Calculated properties

Within r2SCAN, an O atom (bonded to 1 In, 2 Ga and 1 Zn; 3.18 Å from the defect) at two interstitial H from a split H2 (charge 0; as one H on metal and a hydroxyl; the metals nearest to either H are Zn at 1.7 Å, Zn at 1.8 Å, Ga at 2.3 Å, Zn at 2.5 Å and In at 2.7 Å) in amorphous In-Ga-Zn oxide (In:Ga:Zn = 1:3:6) (remark: such values missed their lab check; a learned potential made the glass) is found to have a nuclear quadrupole coupling constant C_Q of ¹⁷O of -2.14 MHz and an EFG tensor asymmetry of 0.36.
Within PBEsol on r2SCAN geometries, Sb substituting for Cu in amorphous Cu50Ta50 (avg. over sites) (remark: the same calculation in r2SCAN missed its lab check; a learned potential made the glass; only 1 site gave a value; sites were chosen for an easy hop of the host's atom) is found to have an activation energy of the vacancy hop relative to that of Cu itself (difference in barriers minus vacancy binding) of -0.17 eV.
Within rev-vdW-DF2, AlCl on Rh(100) (remark: this method missed its lab check) is found to have an Ead (negative = bound) of -3.78 eV and a formation energy relative to Al(s), HCl(g) and H2(g) of -3.39 eV.
a wurtzite-type Al0.67Sc0.33N(0001) capacitor with Ti-terminated TiN(111) electrodes at zero bias (8 cation planes thick, ordered alloy with zigzag chains of the rarer cation, rock-salt TiN strained to fit the film, abrupt single-domain model, with 1 N removed and 1 O added for each outermost cation at its top interface, polarized away from the top interface, planes counted from the interface that the polarization points away from) was studied in r2SCAN+rVV10 (remark: not checked against measurements; the electrode is strained by up to 5.6%), where its mean cation Bader charge q_Bader in cation plane 7 equals 2.22 e and its mean cation Bader charge q_Bader in cation plane 8 equals 1.75 e.
the reaction Si3H8* → SiH3SiH2* + SiH3* on Ni/Si-terminated NiSi(111) precovered with 2.6 PF3 per nm² (1.16 nm² cell) was studied in RPBE//rev-vdW-DF2 (remark: not checked against measurements; an adsorbed state may be short-lived), where its ΔE_rxn (species adsorbed separately) equals -0.98 eV.
Ge (Fd-3m) with S on 0.781% of the Ge sites (3.4×10²⁰ cm⁻³) (periodic array of neutral dopants, at the undoped r2SCAN lattice, no spin-orbit coupling, conduction band edge taken at L) was studied in HSE06 on r2SCAN geometries (remark: not checked against measurements; its carriers are neither clearly free nor bound), where its calculated mean energy of the in-gap impurity band above the valence band maximum equals 0.55 eV, its calculated energy of the in-gap impurity band bottom with respect to the valence band edge equals 0.03 eV, its calculated maximum energy of the in-gap impurity band (IB), referenced to Ev equals 0.83 eV, its electron filling of the in-gap dopant band equals 68 %, its percentage sulfur character of the dopant-induced band in the gap equals 10 % and its weight of the in-gap impurity band on the neighbors of S equals 34 %.
Within r2SCAN+rVV10, polar orthorhombic (Pca21) HfO2 with Pr on 6.25% of the cation sites and compensating vacancies on 1.56% of the O sites (stress-free, one quasi-random Hf30Pr2O63 cell, uniform polarization reversal with the polar and spacer layers swapping roles) (remark: another path to the same state is lower; 4f levels left out) is found to have a saddle-point volume per cation site of 35.59 Å3 and a calculated energy band gap (at the transition state) of 4.0 eV.
Within optB88-vdW, HfS2 (P-3m1) (1T, (0001)[2-1-10] shear, other stresses relaxed) (remark: the same calculation in r2SCAN+rVV10 missed its lab check; the indices depend on the axes' setting, which may be turned 180° about c from the usual one) is found to have an ideal shear strength (ISS) taken as the first peak in true stress of 0.50 GPa.
The (Vac_Zr–F_i) defect complex in Al3Zr (I4/mmm) (ZrAl3 prototype, tI16) was studied in r2SCAN, where its ΔV_rel, 200-site supercell equals 0.9 Å3, its minimum interatomic distance between the defect atom and Al equals 1.90 angstrom, its distance from the F defect atom to the center of the vacant site equals 1.61 angstrom and its QTAIM charge of the F defect atom equals -1.07 e.
Within r2SCAN-D4//ωB97X-D3(BJ), the gas-phase silylation RuOF4 + SiH2Cl2 → RuO(SiHCl2)F3 + HF (remark: not checked against measurements) is found to have a ΔH‡ (298 K, singlet path, vs. separated reactants) of 106.9 kJ/mol.
The (Se_Si–Ge_Si) defect complex in diamond cubic Si (Fd-3m) (spin-polarized, total moment 0 μB at charge state +2 and 1 μB at charge state +1) was studied in r2SCAN (remark: this method missed its lab check), where its (2+/1+) defect level above the top of the valence band equals 0.24 eV and its (2+/1+) defect level below the bottom of the conduction band equals 0.54 eV.
the bimolecular gas-phase exchange ScBr3 + SiCl4 → ScBr2Cl + SiBrCl3 was studied in CCSD(T)//ωB97X-D3(BJ) (remark: not checked against measurements), where its ΔH_rxn at 298 K equals 8.7 kJ/mol.
Within r2SCAN+rVV10, a single Al adatom on bare CoSi2(111), ending in a Si-Co-Si trilayer (unreacted with the surface) (remark: this method missed its lab check) is found to have an atomic binding energy to the surface, referenced to the atom in vacuum (positive if bound) of 4.77 eV.
An O atom (bonded to 2 Ga and 1 Zn; 2.46 Å from the defect) at interstitial H (charge -1; as H on metal; nearest metals Ga at 1.5 Å, Zn at 2.1 Å, Ga at 2.5 Å, Ga at 2.8 Å and Ga at 2.9 Å) in amorphous Ga-Zn mixed oxide with a molar Ga-to-Zn ratio of 5:1 was studied in LAK on r2SCAN geometries (remark: such values missed their lab check; a learned potential made the glass; usually not the lowest form at this charge), where its nuclear quadrupole coupling constant C_Q of ¹⁷O equals 5.18 MHz.
Within HSE06 on r2SCAN+rVV10 geometries, P21/c HfO2 with 9.38% of the cations replaced by Ga and 9.38% by V (0 GPa, Hf26Ga3V3O64 quasirandom supercell, single configuration) (remark: not checked against measurements) is found to have an E − E_Pca2_1 of -61.5 meV per formula unit.
Within r2SCAN on r2SCAN+rVV10 geometries, an F atom (bonded to W; one of 3 alike) of intact adsorbed WF6 on amorphous HfO2 bearing 6.7 fluorine atoms per square nanometer (adsorbed at an areal density of 0.84/nm²) (remark: one small patch, and a learned potential made the glass; the surface is metastable, as it has a lower form; a bond of the surface opens) is found to have a net Bader charge of the fluorine atom in the ground state of -0.55 e, a F Bader charge (core-hole state, incl. hole charge) of 0.07 e, a Bader electron gain ΔN of the adsorbate in response to core ionization (overestimates the transferred charge) of 0.29 and a range (max − min) of F 1s shifts over like atoms in the initial-state approximation of 0.17 eV.
Within RPBE ΔSCF on r2SCAN+rVV10 geometries, a surface Ir atom (bonded to H and 9 Ir; level with the adsorbate-free surface's top heavy atom; one of 2 alike) beside reacted dicobalt hexacarbonyl tert-butylacetylene (split into C10H9Co2O4 (on Ir), 2 × CO (on Ir) and H (on Ir)) on bare (111)-oriented iridium surface (adsorbed at an areal density of 0.63/nm²) (remark: its lab check passed, but had no case like this; other products may be lower) is found to have an Ir 4f7/2 core-level binding energy relative to EF (calibrated against one experimental peak) of 60.34 eV and an Ir 4f7/2 core-level shift with respect to the substrate line of -0.47 eV.
Pb_Ta in ferroelectric LiTaO3 was studied in r2SCAN with HSE06 band edges (remark: a further charge may be stable; this method missed its lab check), where its lowest stable net charge equals -3 e.
Within one-shot HSE06 on r2SCAN+rVV10 orbitals and geometries, an m-HfO2 (001) slab in vacuum (P21/c, 6 cation layers) (p(2×1), clean surfaces, 1 Zr on Hf sites per 53 Å², dopants in the top cation layer) (remark: the same calculation in r2SCAN+rVV10 missed its lab check) is found to have a segregation energy from the film's middle (negative if favorable) of -0.133 eV per Zr.
Within rev-vdW-DF2, SiH3 adsorbed on the Mo(321) surface precovered with 5.4 × 10^14 Si atoms/cm² (simulation cell of 1.11 nm² in the surface plane) (remark: an adsorbed state may be short-lived) is found to have a net atoms-in-molecules (AIM) charge of the adsorbate of -0.39 e, an adsorbate-induced work function change of -0.07 eV and a highest-frequency harmonic mode of the adsorbate of 2136 cm-1.
The band of the Si-O stretch of O bonded to Hf and Si (mixed with the Hf-O stretch of O bonded to Hf and Si; one mode per cell) at the reacting site before the step Hf-O-H* + InMe3 → Hf-O-InMe2* + CH4 (earlier: HfCl4 binds at O-H and loses Cl as HCl, then H2O replaces the grafted group's Cl with OH, releasing HCl (three times)) on hydroxylated α-cristobalite SiO2(101) (single silanols, 4.9 OH/nm²) (lateral cell size 1.6 nm²) was studied in r2SCAN+rVV10 (remark: not checked against measurements), where its absolute IR intensity A per cell (E-field perpendicular to the surface) equals 380 km/mol.
a near-interface Ga vacancy, SiO2 on the polar faces of GaN (3.9 Å into GaN from interface 2, N-polarity (000-1) face of GaN touching SiO2, 4 bonds to N) was studied in HSE06 (remark: one site in one model; the defect moves or rebonds away from this site; not converged with the cell's size; an unsure charge correction; this method missed its lab check; includes rebonding), where its mass-weighted displacement ΔQ between charge states +3 and 0 equals 16.3 amu^½ Å.
perovskite-type CaTiO3 in which barium replaces 2 of the calcium atoms and zirconium replaces 2 of the titanium atoms in 8 formula units (single special quasirandom structure, fully relaxed (zero stress), SG Cc) was studied in r2SCAN+rVV10 (remark: not checked against measurements), where its mean distance between barium and its coordinating neighbours equals 2.790 angstrom, its shortest nearest-neighbour bond length at Ba sites equals 2.571 angstrom, its effective CN of Ba atoms equals 10.4, its maximum deviation of barium from its ideal crystallographic position equals 0.08 angstrom, its mean distance between calcium and its coordinating neighbours equals 2.490 angstrom and its shortest nearest-neighbour bond length at Ca sites equals 2.311 angstrom.
Within HSE06 on r2SCAN geometries, an H atom (neighbours Zn at 1.70 Å (which has 3 O), Zn at 1.80 Å (3 O); nearest O at 2.71 and 2.83 Å) at an O vacancy holding one H (charge -1; as H on metal; the missing O was bonded to 2 In and 2 Zn; nearest metals Zn at 1.8 Å, Zn at 1.9 Å, In at 2.4 Å, In at 3.1 Å and Zn at 3.5 Å) in amorphous phase of In-Ga-Zn-O with 2:1:3 cation stoichiometry (remark: such values missed their lab check, which had only other elements; a learned potential made the glass; the structure isn't a minimum in HSE06; it may ionize in a larger cell; metals trap two of the electrons, and in HSE06 such forms are almost never as stable as charge +1) is found to have a C_Q(²H) of 0.048 MHz and an EFG tensor asymmetry of 0.27.